Task: estimate the GGA-PBEsol result for Mg<sub>3</sub>Cd<sub>3</sub>S<sub>5</sub>Se (space group P3m1).
Answer: electron effective mass 0.28 electron masses

Q: What does r2SCAN meta-GGA give for Zr<sub>2</sub>N<sub>2</sub>S (space group P-3m1)?
A: The electron effective mass is 0.43 electron masses.

Task: estimate the GGA-PBEsol result for Sc<sub>4</sub>O<sub>4</sub>TeSe (space group Cmmm) (remark: doubtful).
Answer: electron effective mass 2.04 electron masses

Task: estimate the GGA-PBEsol result for α-cristobalite-like carbon dioxide (-3.6% biaxial strain in the (001) plane).
Answer: electron effective mass 0.85 electron masses